DFT results

When interstitially incorporated Zn in amorphous Ga2O3 (charge +2, mean over cells) is calculated with r²SCAN+rVV10 on r²SCAN geometries (remark: not checked against measurements; a learned potential made the glass), the E_m (10 Å, from lowest-energy site) is 2.67 eV.